{"formula": "V2Te3", "sg": "R-3", "xc": "MACE-MPA-0 (machine-learned potential)", "cell volume per atom [A^3/atom]": 25.0}
{"formula": "ordered Hf0.4Zr0.6O2", "sg": "I4/mmm", "case": "+0.75% isotropic strain within the (001) plane", "xc": "PBE", "cell volume per atom [A^3/atom]": 11.2}
{"formula": "NbWS2Se2", "sg": "P-6m2", "xc": "PBE+D3(BJ)", "cell volume per atom [A^3/atom]": 19.2}
{"formula": "W2MoReS8", "sg": "P-6m2", "case": "at 1 GPa", "xc": "GFN1-xTB (tight binding)", "remark": "doubtful: it relaxed to a cell whose proportions differ from the given one's by over 8%", "cell volume per atom [A^3/atom]": 17.0}